Simulation summary

r2SCAN0 run on Ca₂BaBr₆ (P-31m, no. 162) finished: magnetic moment = 0.0 μB per atom
r2SCAN+rVV10 run on Ac₂BaS₄ (I-42d, no. 122) finished: magnetic moment = 0.0 μB per atom
r²SCAN run on Hf3Ti3OsBi2 (P-62m) finished: magnetic moment = 0.0 μB per atom
r2SCAN+rVV10 run on ScLa₃S (P4/nmm, no. 129) (remark: the magnetic order is undecided) finished: magnetic moment = 0.1 μB per atom
r2SCAN+rVV10 run on GaBiS₃ (Pm, no. 6) finished: magnetic moment = 0.0 μB per atom
r²SCAN run on Zr₂InN₃ (R-3m, no. 166) finished: magnetic moment = 0.0 μB per atom
r²SCAN run on TiBe₄PbO₇ (F-43m, no. 216) finished: magnetic moment = 0.0 μB per atom
r²SCAN run on Au₃Ca₂Sb (Pmm2, no. 25) finished: magnetic moment = 0.0 μB per atom